Crystal; Space group; Method; Result
monoclinic Bi3GaO6; P2_1/c, No. 14; r2SCAN; "electric field gradient (EFG) V_zz at gallium nuclei 1.71 ×10²¹ V/m²; Ga quadrupolar asymmetry parameter η_Q 0.71; Ga NQCC (absolute value) 7.08 MHz; maximum gallium nuclear quadrupole resonance (NQR) frequency 3.83 MHz"
cubic Ce2Ni21B6; Fm-3m, No. 225; r2SCAN; "electric field gradient (EFG) V_zz at cerium nuclei 0.00 ×10²¹ V/m²; electric field gradient (EFG) V_zz at boron nuclei 0.26 ×10²¹ V/m²; B quadrupolar asymmetry parameter η_Q 0.00; B NQCC (absolute value) 0.257 MHz; maximum boron nuclear quadrupole resonance (NQR) frequency 0.128 MHz"
SrFeGe; P4/nmm; r2SCAN+rVV10; "electric field gradient (EFG) V_zz at germanium nuclei 1.95 ×10²¹ V/m²; Ge quadrupolar asymmetry parameter η_Q 0.01; Ge NQCC (absolute value) 9.22 MHz; maximum germanium nuclear quadrupole resonance (NQR) frequency 1.54 MHz"
orthorhombic LaPd2P; Cmcm, No. 63; r2SCAN; "electric field gradient (EFG) V_zz at lanthanum nuclei -5.78 ×10²¹ V/m²; La quadrupolar asymmetry parameter η_Q 0.18; La NQCC (absolute value) 28.8 MHz; maximum lanthanum nuclear quadrupole resonance (NQR) frequency 6.15 MHz; electric field gradient (EFG) V_zz at phosphorus nuclei 1.38 ×10²¹ V/m²; P quadrupolar asymmetry parameter η_Q 0.05"
monoclinic TlRuCl6; C2/c, No. 15; r2SCAN+rVV10; "electric field gradient (EFG) V_zz at thallium nuclei 3.91 ×10²¹ V/m²; Tl quadrupolar asymmetry parameter η_Q 0.06; electric field gradient (EFG) V_zz at ruthenium nuclei -3.42 ×10²¹ V/m²; Ru quadrupolar asymmetry parameter η_Q 0.30; Ru NQCC (absolute value) 38.0 MHz; maximum ruthenium nuclear quadrupole resonance (NQR) frequency 11.2 MHz"
trigonal ScPd2ZnAl2; P-3m1, No. 164; r2SCAN; "electric field gradient (EFG) V_zz at aluminum nuclei 2.52 ×10²¹ V/m²; Al quadrupolar asymmetry parameter η_Q 0.00; Al NQCC (absolute value) 8.94 MHz; maximum aluminum nuclear quadrupole resonance (NQR) frequency 2.68 MHz"
TlAg2MoBr8; P-1; r2SCAN+U+rVV10; "electric field gradient (EFG) V_zz at thallium nuclei -20.3 ×10²¹ V/m²; Tl quadrupolar asymmetry parameter η_Q 0.54; electric field gradient (EFG) V_zz at silver nuclei 3.20 ×10²¹ V/m²; Ag quadrupolar asymmetry parameter η_Q 0.34; electric field gradient (EFG) V_zz at molybdenum nuclei -5.22 ×10²¹ V/m²; Mo quadrupolar asymmetry parameter η_Q 0.14"
Ba2CoInO5; P21; r2SCAN+U; "electric field gradient (EFG) V_zz at cobalt nuclei 13.1 ×10²¹ V/m²; Co quadrupolar asymmetry parameter η_Q 0.73; Co NQCC (absolute value) 133 MHz; maximum cobalt nuclear quadrupole resonance (NQR) frequency 27.0 MHz; electric field gradient (EFG) V_zz at indium nuclei 7.58 ×10²¹ V/m²; In quadrupolar asymmetry parameter η_Q 0.24"
orthorhombic Zr4RhPd; Cmmm, No. 65; r2SCAN; "electric field gradient (EFG) V_zz at rhodium nuclei -3.70 ×10²¹ V/m²; Rh quadrupolar asymmetry parameter η_Q 0.01; electric field gradient (EFG) V_zz at palladium nuclei -6.27 ×10²¹ V/m²; Pd quadrupolar asymmetry parameter η_Q 0.02; Pd NQCC (absolute value) 100 MHz; maximum palladium nuclear quadrupole resonance (NQR) frequency 30.0 MHz"
orthorhombic CuAu5In2; Pbam, No. 55; r2SCAN; "electric field gradient (EFG) V_zz at copper nuclei 2.05 ×10²¹ V/m²; Cu quadrupolar asymmetry parameter η_Q 0.04; Cu NQCC (absolute value) 10.9 MHz; maximum copper nuclear quadrupole resonance (NQR) frequency 5.45 MHz; electric field gradient (EFG) V_zz at indium nuclei 2.75 ×10²¹ V/m²; In quadrupolar asymmetry parameter η_Q 0.44"
tetragonal Mg2NbGa4; I4/mmm, No. 139; r2SCAN; "electric field gradient (EFG) V_zz at magnesium nuclei -1.82 ×10²¹ V/m²; Mg quadrupolar asymmetry parameter η_Q 0.57; Mg NQCC (absolute value) 8.76 MHz; maximum magnesium nuclear quadrupole resonance (NQR) frequency 2.49 MHz; electric field gradient (EFG) V_zz at niobium nuclei 1.57 ×10²¹ V/m²; Nb quadrupolar asymmetry parameter η_Q 0.00"
monoclinic Na3Sr2PaSe6; C2/m, No. 12; r2SCAN+rVV10; "electric field gradient (EFG) V_zz at strontium nuclei 1.97 ×10²¹ V/m²; Sr quadrupolar asymmetry parameter η_Q 0.19; Sr NQCC (absolute value) 14.6 MHz; maximum strontium nuclear quadrupole resonance (NQR) frequency 2.42 MHz; electric field gradient (EFG) V_zz at protactinium nuclei -3.77 ×10²¹ V/m²; Pa quadrupolar asymmetry parameter η_Q 0.09"
C6H6N4O3Pb; P21/c; r2SCAN+rVV10; "electric field gradient (EFG) V_zz at lead nuclei 7.59 ×10²¹ V/m²; Pb quadrupolar asymmetry parameter η_Q 0.60"
IrAgZn2; P4/mmm; r2SCAN; "electric field gradient (EFG) V_zz at silver nuclei -0.58 ×10²¹ V/m²; Ag quadrupolar asymmetry parameter η_Q 0.00; electric field gradient (EFG) V_zz at zinc nuclei 1.38 ×10²¹ V/m²; Zn quadrupolar asymmetry parameter η_Q 0.00; Zn NQCC (absolute value) 4.08 MHz; maximum zinc nuclear quadrupole resonance (NQR) frequency 1.22 MHz"
triclinic C17H12FNO; P-1, No. 2; r2SCAN+rVV10; "electric field gradient (EFG) V_zz at oxygen nuclei -15.1 ×10²¹ V/m²; O quadrupolar asymmetry parameter η_Q 0.32; O NQCC (absolute value) 9.33 MHz; maximum oxygen nuclear quadrupole resonance (NQR) frequency 2.75 MHz; electric field gradient (EFG) V_zz at nitrogen nuclei -6.92 ×10²¹ V/m²; N quadrupolar asymmetry parameter η_Q 0.40"
monoclinic AgCu3Se2; C2/m, No. 12; r2SCAN; "electric field gradient (EFG) V_zz at silver nuclei 3.84 ×10²¹ V/m²; Ag quadrupolar asymmetry parameter η_Q 0.61"